Calculated properties

crystal	space group	functional	result
La2Pd3PtSb4	P-4m2	DFT (r2SCAN)	field gradient Vzz (Pt) -5.91 ×10²¹ V/m²; field gradient's asymmetry (Pt) 0.00
Sr2RhIrSi2	P-4m2	r²SCAN+rVV10	field gradient Vzz (Rh) 1.44 ×10²¹ V/m²
Sr₂Rh₃AuBi₄	No. 115	r²SCAN+rVV10	field gradient Vzz (Au) 3.75 ×10²¹ V/m²; field gradient's asymmetry (Au) 0.00
La₄Pt₂Ga₅	No. 10	DFT (r2SCAN)	field gradient Vzz (Pt) 38.3 ×10²¹ V/m²; field gradient's asymmetry (Pt) 0.37
Pt2CuAu6	C2/m	DFT (r2SCAN)	field gradient Vzz (Pt) -2.45 ×10²¹ V/m²; field gradient's asymmetry (Pt) 0.76
Cs₂AuF₄	No. 123	DFT (r2SCAN)	field gradient Vzz (Au) 23.2 ×10²¹ V/m²; field gradient's asymmetry (Au) 0.00
Y₅Ga₃	No. 193	DFT (r2SCAN)	field gradient Vzz (Ga) 7.04 ×10²¹ V/m²; field gradient's asymmetry (Ga) 0.20; quadrupole coupling size (Ga) 29.1 MHz; highest NQR line (Ga) 14.7 MHz
LaPtGa	No. 194	DFT (r2SCAN)	field gradient Vzz (Pt) 39.3 ×10²¹ V/m²; field gradient's asymmetry (Pt) 0.00
Cu₃AuGe	No. 63	DFT (r2SCAN)	field gradient Vzz (Au) 9.00 ×10²¹ V/m²; field gradient's asymmetry (Au) 0.92; quadrupole coupling size (Au) 119 MHz; highest NQR line (Au) 67.3 MHz
Sr₂RuIrSi₂	No. 115	DFT (r2SCAN)	field gradient Vzz (Ir) 21.4 ×10²¹ V/m²; field gradient's asymmetry (Ir) 0.00; quadrupole coupling size (Ir) 423 MHz; highest NQR line (Ir) 211 MHz
La₃MgZn	No. 63	DFT (r2SCAN)	field gradient Vzz (Mg) -0.09 ×10²¹ V/m²; field gradient's asymmetry (Mg) 0.38; quadrupole coupling size (Mg) 0.420 MHz; highest NQR line (Mg) 0.123 MHz; field gradient Vzz (Zn) 0.10 ×10²¹ V/m²; field gradient's asymmetry (Zn) 0.20
AuZn6Ga2	Immm	DFT (r2SCAN)	field gradient Vzz (Au) -5.56 ×10²¹ V/m²; field gradient's asymmetry (Au) 0.71; quadrupole coupling size (Au) 73.5 MHz; highest NQR line (Au) 39.7 MHz
LiYb₄AuO₈	No. 65	DFT (r2SCAN)	field gradient Vzz (Au) 30.0 ×10²¹ V/m²; field gradient's asymmetry (Au) 0.00
AgHg2AsO4	Pbam	DFT (r2SCAN)	field gradient Vzz (Hg) -30.7 ×10²¹ V/m²; field gradient's asymmetry (Hg) 0.03; quadrupole coupling size (Hg) 287 MHz; highest NQR line (Hg) 143 MHz
HfPd2Pt5	Fmmm	DFT (r2SCAN)	field gradient Vzz (Hf) -5.77 ×10²¹ V/m²; field gradient's asymmetry (Hf) 0.47; quadrupole coupling size (Hf) 470 MHz; highest NQR line (Hf) 98.4 MHz; field gradient Vzz (Pd) 0.60 ×10²¹ V/m²
Y₄Pt	No. 87	DFT (r2SCAN)	field gradient Vzz (Y) 4.06 ×10²¹ V/m²; field gradient's asymmetry (Y) 0.16; field gradient Vzz (Pt) 7.86 ×10²¹ V/m²; field gradient's asymmetry (Pt) 0.00